Computed values

crystal; system; theory; remark; result
OH-terminated α-cristobalite SiO₂(101) with 4.9 OH nm⁻² as single silanols; reaction O-H* + ScCp3 → O-Sc(C5H5)2* + CpH (first ligand exchange), simulation cell of area 1.63 nm²; HSE06-D3(BJ)//r2SCAN+rVV10; r2SCAN+rVV10 missed its lab check on barriers; "E_act (adsorbed reactants → TS) 0.36 eV; ΔE‡ relative to separated reactants -0.96 eV; reverse energy barrier from the product state before desorption 0.79 eV; overall activation energy (maximum energy increase from any state to any later state, including desorption) 0.54 eV"
oxygen vacancy close to the interface between amorphous SiO₂ and (2̄01) β-Ga₂O₃; site with 3 Ga nearest neighbours, 1.7 Å into β-Ga₂O₃ from interface 1; HISS; "one site in one model; a nearby site is lower; a lower state of another sort isn't counted; not converged with the cell's size; the same calculation in HSE06 missed its lab check"; (+2/0) charge transition level above the VBM of β-Ga₂O₃ 3.72 eV